HSE06 gives NiAs-type baria in P63/mmc a volume of 20 Å^3/atom.